## F on O's site in amorphous In-Ga-Zn oxide (In:Ga:Zn = 3:2:1), at an O site originally bonded to Ga at 1.89 Å, Zn at 1.94 Å, In at 2.18 Å, In at 2.49 Å
HISS results
remark: a learned potential made the glass; not checked against measurements; one site in one model
(+/−) transition level below the conduction band: -0.95 eV

## a-InGaZnO (In:Ga:Zn = 2:1:1), Ga atom (with a share of the trapped electrons; neighbours O at 1.89, 1.93, 2.01 and 2.31 Å; nearest metal Zn at 2.73 Å; 1.78 Å from the defect) at an O vacancy (charge 0; the missing O was bonded to 1 In, 1 Ga and 2 Zn; nearest metals In at 1.5 Å, Ga at 1.8 Å, Zn at 1.8 Å, Zn at 2.8 Å and Ga at 3.7 Å)
HSE06 ΔSCF on r2SCAN geometries results
remark: not checked against measurements; a learned potential made the glass
ΔBE(Ga 2p) relative to the Ga mean in the defect-free film: -0.07 eV

## amorphous In-Ga-Zn oxide (In:Ga:Zn = 1:3:2), In atom (neighbours O at 2.08, 2.13 and 2.13 Å; nearest metal Ga at 3.01 Å; 1.65 Å from the defect) with the most spin in its sphere at an O vacancy (charge +1; the missing O was bonded to 2 In, 1 Ga and 1 Zn; nearest metals In at 1.7 Å, Ga at 1.8 Å, Zn at 2.6 Å, In at 2.6 Å and Ga at 3.7 Å)
LAK on r2SCAN geometries results
remark: not checked against measurements; a learned potential made the glass; the isotropic part lacks core polarization; this form is never the stable one in HSE06
a<sub>iso</sub>(¹¹⁵In): 2971 MHz
smallest-magnitude principal value of the ¹¹⁵In hyperfine tensor: 2872 MHz
principal hyperfine parameter A<sub>ii</sub> of ¹¹⁵In (second largest in magnitude): 2878 MHz
strongest principal hyperfine coupling to the indium-115 nucleus: 3163 MHz

## an O vacancy in a stack of amorphous HfO2 between W(110) electrodes with 6.2 more O per nm², 4.0 Å from the electrode's outer plane at interface 1, in the amorphous HfO2, at a site bonded to 4 Hf, 8.8×10¹³ per cm²
DFT-r2SCAN results
remark: one site in one model; only metastable here
number of electrons transferred from the defect to the electrode (Bader): 0.88
shortest cross-vacancy Hf-Hf distance: 3.49 Å

## MgO (magnesia), B-on-Mg substitution, charge +1
DFT-r2SCAN results
remark: such values missed their lab check, which had only other elements; the frozen core may make Mg's shifts 10 to 20% too large
Mg 2p core-electron binding energy shift ΔCEBE referenced to defect-free bulk (initial-state model, mean of 3 atoms at a distance of 2.4 Å from the defect centre): 0.79 eV
Mg 2p core-electron binding energy shift ΔCEBE referenced to defect-free bulk (initial-state model, mean of 5 atoms at a distance of 3.1 Å from the defect centre): 0.42 eV
Mg 2p core-electron binding energy shift ΔCEBE referenced to defect-free bulk (initial-state model, mean of 2 atoms at a distance of 3.9 Å from the defect centre): 0.72 eV

## alpha-quartz silicon dioxide, vacancy-F pair (V<sub>Si</sub>–F<sub>O</sub>), charge +1, atom: F with 1 Si at 1.58 Å, part of the defect
DFT-r2SCAN results
ground-state partial charge on fluorine from Bader analysis: -0.83 e

## wurtzite GaN doped with 8.33% Fe on the cation sites, stress-free, one quasi-random Ga44Fe4N48 cell
DFT-PBEsol results
remark: not checked against measurements; the gap is narrow, which makes responses unsure
piezoelectrically stiffened longitudinal sound velocity along the c axis: 7.86 km/s

## NiAl [Pm-3m], N trapped at a vacancy of Ni, N next to 1 Ni and 4 Al, including the vacancy's formation, N taken from N2 gas, removed Ni referred to the pure element
r2SCAN+rVV10 on rescaled r2SCAN geometries results
remark: not checked against measurements
E<sub>sol</sub> (no ZPE): 1.49 eV
solution energy including r2SCAN zero-point energy: 1.51 eV

## low-density amorphous InGaZnO<sub>4</sub> (5.24 g/cm³), In atom (bonded to 6 O at 2.09 to 2.41 Å), defect-free, quenched sample 7
r2SCAN with semicore states results
remark: such values missed their lab check, which had only other elements; a learned potential made the glass
nuclear quadrupole interaction constant C_Q(¹¹⁵In): -235 MHz

## N on O's site in amorphous In-Ga-Zn oxide (In:Ga:Zn = 4:2:3), at an O site originally bonded to Ga at 1.80 Å, Zn at 1.89 Å, In at 2.14 Å
DFT-r2SCAN results
remark: a learned potential made the glass; not checked against measurements, and a related check on crystals missed; one site in one model
O vacancy filling energy relative to ½N<sub>2</sub> (q = 0 empty, q = -1 filled, E<sub>F</sub> at the CBM, negative if exothermic): 0.37 eV
O vacancy filling energy relative to ½N<sub>2</sub> (q = +2 empty, q = -1 filled, E<sub>F</sub> at the CBM, negative if exothermic): 0.86 eV

## the reaction Ti(cyclo[CCHCHCHCH])(Cp)* → Ti(Cp)* + cyclo[CCHCHCHCH]* on Si-terminated C49-TiSi2(021) (axes a < c < b)
harmonic transition-state theory on RPBE//rev-vdW-DF2 results
remark: the surface itself rearranges
log10 k<sub>f</sub>(200 °C) in s⁻¹: 1.7
log10 k<sub>f</sub>(300 °C) in s⁻¹: 3.7
log10 k<sub>f</sub>(400 °C) in s⁻¹: 5.2
log₁₀(k_−1/s⁻¹), reverse step, per site with θ = 1 for each reacting adsorbate, T = 300 °C: 6.4

## Sc-doped InGaZnO<sub>4</sub> (R3m, 25% of Zn sites substituted, 3.1×10²¹ cm⁻³), crystal with Ga and Zn in separate layers, periodic array of neutral dopants, at the undoped r2SCAN lattice, no spin-orbit coupling
LAK on r2SCAN geometries results
remark: the same calculation in HSE06 missed its lab check
Burstein–Moss shift of the undoped host at the same electron concentration in the rigid-band approximation: 1.960 eV
optical effective mass m*<sub>opt</sub> from rigidly filling the undoped host's conduction band with as many electrons: 0.646 m₀
unscreened intraband plasma energy ħω_p of the dopant-free host with the Fermi level rigidly shifted to the same electron density: 2.56 eV

## fifth transition state in the aqueous cleavage of the Si-O bond of Si(NH2)2(OH)-OSiH3 (a cluster model of silicon oxynitride) by HF, 3 further explicit waters, etchant at 1 mol/L, associative path; at this point: Si-O breaks
B3LYP-D4/C-PCM results
r(Si–O_leaving): 2.862 Å
magnitude of the unstable-mode frequency: 84 cm⁻¹

## gas-phase reaction Ga(NH2)2(NMe2) → Ga(NH2)2 + NMe2
a collision-limit estimate on CCSD(T)//PBE0-D3(BJ) results
remark: not checked against measurements
log10 k<sub>∞</sub> (s⁻¹), upper bound, 200 °C: -16.8
log10 k<sub>∞</sub> (s⁻¹), upper bound, 300 °C: -10.5
log10 k<sub>∞</sub> (s⁻¹), upper bound, 400 °C: -6.1

## gas-phase dissociative electron attachment e⁻ + ZrCl3(StBu) → ZrCl3 + StBu⁻
r2SCAN-D4//ωB97X-D3(BJ) results
remark: not checked against measurements
thermochemical onset at 0 K: 1.66 eV

## a-InGaZnO (In:Ga:Zn = 1:3:6), O atom (of those within 4 Å) whose 1s level changes most at an O vacancy (charge 0)
r2SCAN with a full core hole results
remark: such values missed their lab check; a learned potential made the glass; some sites may ionize in a larger cell; some sites include a lasting rearrangement of the glass
O K-edge XANES onset energy shift with respect to the same atom in the defect-free host, 17-site average: -0.33 eV
edge-onset shift ΔE in the O K-edge absorption spectrum versus the same atom in the defect-free host, lowest of 17 sites: -0.82 eV
shift of the O K-edge absorption threshold with respect to the same atom in the absence of the defect, maximum across 17 sites: 0.29 eV
site-to-site variation in the shift of the oxygen K-edge onset (1σ, 17 sites): 0.29 eV
mean change in the oxygen K-edge X-ray absorption onset energy of the same atom on introducing the defect (3 sites coordinated to 2 Ga and 1 Zn): -0.31 eV
mean change in the oxygen K-edge X-ray absorption onset energy of the same atom on introducing the defect (6 sites coordinated to 1 Ga and 3 Zn): -0.40 eV

## Mo (molybdenum) [Im-3m], exchange of a solute In atom with a neighboring Mo vacancy, 2.73 Å jump with fractional vector 0.5, 0.5, 0.5
LAK + a wind-force scattering model results
remark: the same calculation in r2SCAN missed its lab check; its sign is often wrong in transition metals
electron-wind parameter K = ρZ_wind for I ∥ jump vector, counted negative when the wind drives the atom along the electron flow: 29 micro-ohm cm

## a-InGaZnO (In:Ga:Zn = 1:1:2), H atom (neighbours Ga at 1.63 Å (which has 3 O), Zn at 1.90 Å (3 O); nearest O at 2.79 and 2.88 Å; H at 2.27 Å) at an O vacancy holding two H (charge +1; as two H on metals; the missing O was bonded to 1 Ga and 2 Zn; nearest metals Ga at 1.9 Å, Zn at 2.0 Å, Zn at 2.2 Å, Zn at 3.2 Å and Ga at 3.3 Å)
HSE06 on r2SCAN geometries results
remark: a learned potential made the glass; the structure isn't a minimum in HSE06; this form is never the stable one in HSE06
¹H a<sub>iso</sub>: 85.5 MHz
A<sub>min</sub>(¹H) (hyperfine principal value of smallest magnitude): 81.8 MHz
principal ¹H hyperfine coupling constant of intermediate magnitude: 84.4 MHz
¹H HFCC (largest-magnitude principal component): 90.2 MHz

## zircon (ZrSiO<sub>4</sub>), Gd-on-Zr substitution
r2SCAN with HSE06 band edges results
remark: a further charge may be stable; this method missed its lab check
max. stable charge state q: 0.00 e
q<sub>min</sub> (lowest stable charge state): -1 e

## zinc-blende-type GaN alloyed with Sr and Zr at cation fractions of 8.33% and 8.33%, respectively, stress-free, one quasi-random Ga40Sr4Zr4N48 cell
r2SCAN+rVV10 results
ECN of Ga: 4.0
average bond length of Ga: 1.958 Å
ECN of Zr: 4.0
average bond length of Zr: 2.074 Å
ECN of Sr: 3.9
average bond length of Sr: 2.402 Å

## otherwise hydrogen-covered (000-1) face of 4H-SiC with bilayer steps, reaction SiH2Cl2(g) → SiH2Cl* + Cl* (dissociative adsorption; SiH2Cl goes to the C atom and Cl to the Si atom) at an atom of a step's edge and a top atom bonded to it (bare Si and bare C), 2.62 nm² cell
RPBE//r2SCAN+rVV10 results
remark: not checked against measurements
adsorption energy prior to reaction, negative for binding: 0.21 eV
reaction energy relative to the separated reactants: -2.16 eV

## NiAl(110) / cubic 3C-SiC(111) (Si-terminated) coincidence interface containing interstitial O, one solute atom per 1.16 nm², matched at 10:14 surface cells, rotated by 10.9°, SiC strained by 1.4% and -0.6%
RPBE results
remark: the same calculation in r2SCAN missed its lab check; an idealized interface, with no sites tried inside the SiC
ΔW<sub>sep</sub> per solute atom (Rice-Wang), solute on the NiAl fracture surface, negative for embrittlement: 0.47 eV

## hydroxylated monoclinic ZrO<sub>2</sub>(-111) with 4.5 bridging OH nm⁻², reaction O-H* + MoO2Cl2 → O-MoO2Cl* + HCl at a full inhibitor layer of aniline (bound by aniline + OH* → C6H6N* + H2O; 2.3 per nm²), 1.33 nm² cell
optB88-vdW//r2SCAN+rVV10 results
remark: not checked against measurements; from a constrained structure, not a true saddle; the products lie above the transition state
TS energy relative to separated reactants: -0.55 eV
change in transition-state energy due to the inhibitor (inhibited − uninhibited, most favorable site on each): 1.31 eV

## the reaction SiH3I* → SiH2I* + H* on Si-terminated tetragonal WSi2(112)
rev-vdW-DF2 results
remark: not checked against measurements
reaction energy E<sub>rxn</sub>, non-interacting separate adsorbates: -1.17 eV